DFT results

formula & case & functional & remark & O 1s binding energy shift without final-state effects, relative to the O average in the defect-free film [eV] & initial-state O 1s core-level binding energy shift relative to the same atom in the defect-free structure [eV] \\
\hline
glassy InGaZnO4 & O atom (bonded to 2 Ga and 1 Zn; 2.23 Å from the defect) at interstitial H (charge -1; as a hydroxyl; nearest metals Zn at 2.3 Å, Zn at 2.5 Å, Zn at 2.6 Å, In at 2.7 Å and Ga at 3.3 Å) & r2SCAN & not checked against measurements; a learned potential made the glass; it may ionize in a larger cell; metals trap two of the electrons, and in HSE06 such forms are almost never as stable as charge +1; without the cell's charged background, about 0.2 eV higher per unit of positive charge; with the core hole its sign may differ & -0.79 & 0.02 \\